Simulation summary

cubic Sc₂Os₂O₇ (Fd3̄m, no. 227) by PBEsol => density of states within about 0.4 eV of the Fermi energy 0.620 states/eV per atom, spin polarization near the Fermi level -13.23 %, maximum local spin moment 0.460 μ_B
Mg2RuO4 (Cmce) by revPBE => density of states within about 0.4 eV of the Fermi energy 0.431 states/eV per atom, spin polarization near the Fermi level -73.31 %, maximum local spin moment 1.401 μ_B
Cr2OSe (P-4m2), spins ferromagnetic by PBE => density of states within about 0.4 eV of the Fermi energy 0.458 states/eV per atom, spin polarization near the Fermi level 36.81 %, maximum local spin moment 3.072 μ_B
tetragonal MnZn₃ (P4/mmm, no. 123), ε_biax = +1.6% in the (001) plane, all other strains zero by PBE => density of states within about 0.4 eV of the Fermi energy 0.419 states/eV per atom, maximum local spin moment 2.822 μ_B; vs experiment: unstrained MnZn3 (α): ordered moment 2.5 μB (for Mn, neutron diffraction)
orthorhombic HfWO₄ (Pmn2₁, no. 31), +2.4% isotropic strain within the (001) plane by WC => density of states within about 0.4 eV of the Fermi energy 0.404 states/eV per atom, ΔE vs. the undeformed cell 10.08 meV/atom, mean in-plane stress (negative in compression) 5.584 GPa
Mo3ReS4Te4 (Pm) by LDA => density of states within about 0.4 eV of the Fermi energy 0.353 states/eV per atom
AuCuSn2 (P3m1) by LAK => density of states within about 0.4 eV of the Fermi energy 0.334 states/eV per atom
trigonal In₆PAs₃Sb₂ (P3m1, no. 156) by PBE => density of states within about 0.4 eV of the Fermi energy 0.477 states/eV per atom
Hf4Ti2C3N3 (Pm), +6.75% shear strain between [001] and [010] by PBEsol => density of states within about 0.4 eV of the Fermi energy 0.268 states/eV per atom, ΔE vs. the undeformed cell 32.24 meV/atom, shear stress σ_s 13.67 GPa
orthorhombic ScMnCo (Amm2, no. 38), +2% isotropic strain within the (100) plane by PBE (remark: doubtful) => density of states within about 0.4 eV of the Fermi energy 1.124 states/eV per atom, spin polarization near the Fermi level -8.22 %, maximum local spin moment 2.355 μ_B, ΔE vs. the undeformed cell 9.440 meV/atom, mean in-plane stress (negative in compression) 1.821 GPa
klockmannite CuSe (P63/mmc), +3% biaxial strain in the (0001) plane by PBEsol => density of states within about 0.4 eV of the Fermi energy 0.396 states/eV per atom, ΔE vs. the undeformed cell 20.63 meV/atom, mean in-plane stress (negative in compression) 5.383 GPa
MnFe2Pt2Co7 (Pmm2) by PBEsol => density of states within about 0.4 eV of the Fermi energy 1.155 states/eV per atom, spin polarization near the Fermi level -46.71 %, maximum local spin moment 3.309 μ_B
monoclinic PdPt₂Co₃O₆ (C2/m, no. 12), -2.4% isotropic strain within the (001) plane by PBE => density of states within about 0.4 eV of the Fermi energy 0.275 states/eV per atom
WMo3N4 (P2/m) by PBE => density of states within about 0.4 eV of the Fermi energy 0.459 states/eV per atom, energy per atom referenced to the C2/m atomic arrangement 0.087 meV/atom
trigonal MoVS₄ (P3̄m1, no. 164), uniaxial strain ε = +1% along [11̄00] by LAK => density of states within about 0.4 eV of the Fermi energy 0.129 states/eV per atom, spin polarization near the Fermi level -35.88 %, maximum local spin moment 0.985 μ_B
hexagonal MgCo₆Si₆ (P6/mmm, no. 191), at the lattice parameters of MgCo₆Ge₆ by PBEsol => density of states within about 0.4 eV of the Fermi energy 0.568 states/eV per atom